First-principles data

With N12, we obtain for In$_5$N$_2$AsSb$_2$(0 1 0) (Cm, monoclinic) (6.0 Å thick) (remark: doubtful: it includes the strain energy of another functional's geometry) a surface energy of 0.40 J/m².